First-principles data

BaLu2S4 in No. 62, at 600 K by r2SCAN => median mean free path of heat-carrying phonons 23 nm, median speed of heat-carrying phonons 2.2 km s⁻¹, median τph (heat carriers) 9.6 ps
SrMgSi in Pnma, at 600 K by r2SCAN => median mean free path of heat-carrying phonons 22 nm, median speed of heat-carrying phonons 3.1 km s⁻¹, median τph (heat carriers) 6.3 ps
MgMn5O8 in I-4m2, at 300 K by r²SCAN+U => median mean free path of heat-carrying phonons 75 nm, median speed of heat-carrying phonons 3.5 km s⁻¹, median τph (heat carriers) 18 ps
FePtSbO6 in P-31c, at 300 K by r²SCAN+U => median mean free path of heat-carrying phonons 55 nm, median speed of heat-carrying phonons 3.0 km s⁻¹, median τph (heat carriers) 16 ps
Sr2TiO(PO4)2 in Cc, at 300 K by r2SCAN => median mean free path of heat-carrying phonons 5.3 nm, median speed of heat-carrying phonons 3.0 km s⁻¹, median τph (heat carriers) 2.2 ps
AgZn2AlO4 in No. 121, at 600 K by r2SCAN => median mean free path of heat-carrying phonons 4.3 nm, median speed of heat-carrying phonons 2.0 km s⁻¹, median τph (heat carriers) 2.1 ps
lithium hexafluorohafnate in No. 162, at 300 K by r2SCAN => median mean free path of heat-carrying phonons 9.2 nm, median speed of heat-carrying phonons 2.4 km s⁻¹, median τph (heat carriers) 4.1 ps
ZnGaAlSe4 in No. 82, at 600 K by r2SCAN => median mean free path of heat-carrying phonons 52 nm, median speed of heat-carrying phonons 2.2 km s⁻¹, median τph (heat carriers) 22 ps
ordered Mg0.5Cd0.5Te in No. 26, at 300 K by r²SCAN+rVV10 => median mean free path of heat-carrying phonons 96 nm, median speed of heat-carrying phonons 1.5 km s⁻¹, median τph (heat carriers) 56 ps
Mn2Ge3O8 in No. 12, at 600 K by r²SCAN+U => median mean free path of heat-carrying phonons 20 nm, median speed of heat-carrying phonons 4.0 km s⁻¹, median τph (heat carriers) 4.7 ps
MgCd3Te4 in P-43m, at 300 K by r²SCAN+rVV10 => median mean free path of heat-carrying phonons 130 nm, median speed of heat-carrying phonons 1.6 km s⁻¹, median τph (heat carriers) 93 ps
LiSrPO4 in P61, at 600 K by r2SCAN => median mean free path of heat-carrying phonons 9.0 nm, median speed of heat-carrying phonons 3.1 km s⁻¹, median τph (heat carriers) 3.1 ps
LaAuO3 in No. 57, at 600 K by r2SCAN => median mean free path of heat-carrying phonons 33 nm, median speed of heat-carrying phonons 2.3 km s⁻¹, median τph (heat carriers) 11 ps
Mg3Ni3MnO8 in No. 166, at 600 K by r²SCAN+U => median mean free path of heat-carrying phonons 19 nm, median speed of heat-carrying phonons 4.3 km s⁻¹, median τph (heat carriers) 4.4 ps
magnesium tantalate in No. 136, at 600 K by r2SCAN => median mean free path of heat-carrying phonons 8.3 nm, median speed of heat-carrying phonons 3.1 km s⁻¹, median τph (heat carriers) 2.4 ps
Sb2Se3 in P21/c, at 300 K by r²SCAN+rVV10 => median mean free path of heat-carrying phonons 20 nm, median speed of heat-carrying phonons 1.4 km s⁻¹, median τph (heat carriers) 14 ps
Cu2AlCrO4 in P-3m1, at 300 K by r²SCAN+U => median mean free path of heat-carrying phonons 120 nm, median speed of heat-carrying phonons 4.2 km s⁻¹, median τph (heat carriers) 23 ps
CuAl5Se8 in P-42m, at 300 K by r2SCAN => median mean free path of heat-carrying phonons 100 nm, median speed of heat-carrying phonons 2.2 km s⁻¹, median τph (heat carriers) 43 ps
Sr3ScRhO6 in No. 167, at 600 K by r2SCAN => median mean free path of heat-carrying phonons 9.5 nm, median speed of heat-carrying phonons 3.2 km s⁻¹, median τph (heat carriers) 3.0 ps
2-manganese tetraphosphide, at 300 K by r2SCAN => median mean free path of heat-carrying phonons 89 nm, median speed of heat-carrying phonons 4.4 km s⁻¹, median τph (heat carriers) 21 ps
Cd2OS in No. 122, at 300 K by r2SCAN => median mean free path of heat-carrying phonons 39 nm, median speed of heat-carrying phonons 1.7 km s⁻¹, median τph (heat carriers) 22 ps
MgZnSi2O6 in C2/c, at 600 K by r2SCAN => median mean free path of heat-carrying phonons 10 nm, median speed of heat-carrying phonons 3.7 km s⁻¹, median τph (heat carriers) 2.8 ps
Ca2InNbO6 in No. 14, at 600 K by r2SCAN => median mean free path of heat-carrying phonons 16 nm, median speed of heat-carrying phonons 3.5 km s⁻¹, median τph (heat carriers) 3.2 ps
Mn2VSbO6 in No. 14, at 600 K by r²SCAN+U => median mean free path of heat-carrying phonons 14 nm, median speed of heat-carrying phonons 3.4 km s⁻¹, median τph (heat carriers) 3.5 ps